DFT results

[DFT-PBEsol] orthorhombic In3AgAu7Ni5 in Amm2, orthorhombic, gallium-on-indium substitution (next to 10 Au and 2 Ni), substituted fraction x = 1/6: lattice parameter a = 9.018 angstrom, lattice constant b = 5.601 angstrom, unit-cell edge length c = 9.779 angstrom, average bond length at the dopant site (12 nearest neighbors) = 2.808 angstrom, atomic volume change ΔΩ/Ω_0 = -1.122 %
[DFT-r2SCAN] orthorhombic Sn2Zn3Ag3 in Pmm2, orthorhombic, bismuth-on-tin substitution (site 2 of 2), substituted fraction x = 1/8: lattice parameter a = 4.423 angstrom, lattice constant b = 5.832 angstrom, unit-cell edge length c = 5.893 angstrom, average bond length at the dopant site (12 nearest neighbors) = 3.156 angstrom, atomic volume change ΔΩ/Ω_0 = 1.829 %
[DFT-r2SCAN] monoclinic Ga5P2As3 in Cm, monoclinic: lattice parameter a = 6.832 angstrom, lattice constant b = 19.72 angstrom, unit-cell edge length c = 3.946 angstrom
[DFT-PBE] monoclinic Al5GaN6 in Cm, monoclinic, oxygen-on-nitrogen substitution (site 4 of 6), O doping level: 16.7%: lattice parameter a = 11.56 angstrom, lattice constant b = 3.140 angstrom, unit-cell edge length c = 7.619 angstrom, average bond length at the dopant site (4 nearest neighbors) = 1.994 angstrom, atomic volume change ΔΩ/Ω_0 = 2.665 %
[DFT-PBEsol] Al4Sr, film, in (100) orientation,, around 11 Å in thickness: lattice parameter a = 4.411 angstrom, lattice constant b = 11.21 angstrom, mean nearest-neighbor separation = 2.782 angstrom, z_max − z_min of the atomic positions = 9.086 angstrom
[DFT-PBE] orthorhombic LaNiC2 (lanthanum nickel dicarbide) in Amm2, orthorhombic, silicon-on-carbon substitution, substituted fraction x = 1/16: lattice parameter a = 3.974 angstrom, lattice constant b = 4.648 angstrom, unit-cell edge length c = 6.307 angstrom, average distance from the impurity site to its closest neighbour = 1.763 angstrom, atomic volume change ΔΩ/Ω_0 = 3.855 %
[DFT-PBEsol] pyrite-type CdSe2 in Pa-3, I substituting for Se, 1 in 16: lattice parameter a = 6.661 angstrom, average distance from the impurity site to its closest neighbour = 2.927 angstrom, atomic volume change ΔΩ/Ω_0 = 2.221 %
[DFT-PBEsol] monoclinic SnGe2 in C2/m, monoclinic: lattice parameter a = 13.95 angstrom, lattice constant b = 4.218 angstrom, unit-cell edge length c = 5.983 angstrom, D_calc = 5.504 g/cm3, mean nearest-neighbor separation = 2.519 angstrom, lattice angle β of the conventional cell = 115.1 °
[DFT-PBEsol] Hf2Ti2VN5 in I4mm, C substituting for N (next to 4 Hf and 2 Ti), 20% C: lattice parameter a = 3.085 angstrom, unit-cell edge length c = 21.56 angstrom, average bond length at the dopant site (6 nearest neighbors) = 2.180 angstrom, atomic volume change ΔΩ/Ω_0 = 1.487 %
[DFT-PBEsol] orthorhombic SrZnOS (strontium zinc oxysulfide) in Cmcm, orthorhombic: lattice parameter a = 3.793 angstrom, lattice constant b = 12.35 angstrom, unit-cell edge length c = 5.848 angstrom, D_calc = 4.875 g/cm3, mean nearest-neighbor separation = 2.224 angstrom, avg. distance from Sr to its 4 NNs = 2.705 angstrom
[DFT-PBEsol] tetragonal AlIn2P3 in I-4m2, tetragonal, zinc-on-indium substitution, substituted fraction x = 1/10: lattice parameter a = 4.029 angstrom, unit-cell edge length c = 17.14 angstrom, average bond length at the dopant site (4 nearest neighbors) = 2.362 angstrom, atomic volume change ΔΩ/Ω_0 = -1.753 %
[DFT-PBE] trigonal InAlAsBi in P3m1, trigonal: lattice parameter a = 4.455 angstrom, unit-cell edge length c = 7.303 angstrom
[DFT-PBEsol] orthorhombic TiSi2O6 in C222, orthorhombic, hafnium-on-titanium substitution, substituted fraction x = 1/4: lattice parameter a = 5.178 angstrom, lattice constant b = 9.554 angstrom, unit-cell edge length c = 5.882 angstrom, average bond length at the dopant site (4 nearest neighbors) = 1.937 angstrom, atomic volume change ΔΩ/Ω_0 = 1.799 %
[rev-vdW-DF2] trigonal Sc2Ge2S5 in P-3m1, trigonal, titanium-on-scandium substitution, substituted fraction x = 1/8: lattice parameter a = 3.744 angstrom, unit-cell edge length c = 15.15 angstrom, average bond length at the dopant site (6 nearest neighbors) = 2.537 angstrom, atomic volume change ΔΩ/Ω_0 = -1.130 %
[DFT-PBE] trigonal Al3PAs2 in P3m1, trigonal: lattice parameter a = 3.999 angstrom, unit-cell edge length c = 19.59 angstrom
[DFT (LDA)] trigonal Mg6S5Se in P3m1, trigonal, antimony-on-selenium substitution, substituted fraction x = 1/4: lattice parameter a = 3.996 angstrom, unit-cell edge length c = 19.72 angstrom, average bond length at the dopant site (4 nearest neighbors) = 2.707 angstrom, atomic volume change ΔΩ/Ω_0 = 1.012 %